DFT results

Calculations on La2Pt2GeAs (P-6m2) with r2SCAN yield an imaginary part of the interband dielectric function at 0.5 eV of 33, an imaginary part of the interband dielectric function at 0.75 eV of 36, an imaginary part of the interband dielectric function at 1 eV of 26, an imaginary part of the interband dielectric function at 1.25 eV of 28, an imaginary part of the interband dielectric function at 1.5 eV of 17 and an imaginary part of the interband dielectric function at 2 eV of 12.
With r2SCAN, we obtain for Pd2HfGe (#63) an imaginary part of the interband dielectric function at 3 eV of 14 and an imaginary part of the interband dielectric function at 5 eV of 8.4.
With r2SCAN, we obtain for Ca2Cu5Ga5 (Pmmm) an imaginary part of the interband dielectric function at 0.5 eV of 91, an imaginary part of the interband dielectric function at 0.75 eV of 54, an imaginary part of the interband dielectric function at 1 eV of 35, an imaginary part of the interband dielectric function at 1.25 eV of 25, an imaginary part of the interband dielectric function at 1.5 eV of 21 and an imaginary part of the interband dielectric function at 2 eV of 17.
With r²SCAN+rVV10, we obtain for La8P3OTe4 (R-3m) an imaginary part of the interband dielectric function at 0.5 eV of 18, an imaginary part of the interband dielectric function at 0.75 eV of 19, an imaginary part of the interband dielectric function at 1 eV of 13, an imaginary part of the interband dielectric function at 1.25 eV of 8.3, an imaginary part of the interband dielectric function at 1.5 eV of 4.8 and an imaginary part of the interband dielectric function at 2 eV of 2.4.
With r2SCAN, we obtain for AlSb2O6 (#150) an imaginary part of the interband dielectric function at 0.5 eV of 11, an imaginary part of the interband dielectric function at 0.75 eV of 1.8, an imaginary part of the interband dielectric function at 1 eV of 0.28, an imaginary part of the interband dielectric function at 1.25 eV of 0.08, an imaginary part of the interband dielectric function at 1.5 eV of 0.04 and an imaginary part of the interband dielectric function at 2 eV of 0.46.
Calculations on LaCo4P12 (#204) with r2SCAN yield an imaginary part of the interband dielectric function at 0.5 eV of 70, an imaginary part of the interband dielectric function at 0.75 eV of 34, an imaginary part of the interband dielectric function at 1 eV of 9.5, an imaginary part of the interband dielectric function at 1.25 eV of 8.0, an imaginary part of the interband dielectric function at 1.5 eV of 5.6 and an imaginary part of the interband dielectric function at 2 eV of 7.2.
With r2SCAN, we obtain for Ti2MoAu (#123) an imaginary part of the interband dielectric function at 3 eV of 20 and an imaginary part of the interband dielectric function at 5 eV of 10.
With r2SCAN, we obtain for AgAu4 (#71) an imaginary part of the interband dielectric function at 3 eV of 6.8 and an imaginary part of the interband dielectric function at 5 eV of 4.4.
Calculations on La4AgC (#15) with r2SCAN yield an imaginary part of the interband dielectric function at 0.5 eV of 75, an imaginary part of the interband dielectric function at 0.75 eV of 50, an imaginary part of the interband dielectric function at 1 eV of 34, an imaginary part of the interband dielectric function at 1.25 eV of 27, an imaginary part of the interband dielectric function at 1.5 eV of 21 and an imaginary part of the interband dielectric function at 2 eV of 14.
Calculations on Hf2MoGa5 (#139) with r2SCAN yield an imaginary part of the interband dielectric function at 3 eV of 18 and an imaginary part of the interband dielectric function at 5 eV of 10.
With r2SCAN, we obtain for TiPdPt4 (#65) an imaginary part of the interband dielectric function at 3 eV of 21 and an imaginary part of the interband dielectric function at 5 eV of 5.7.
With r2SCAN, we obtain for ScRhAs (#62) an imaginary part of the interband dielectric function at 3 eV of 15 and an imaginary part of the interband dielectric function at 5 eV of 8.8.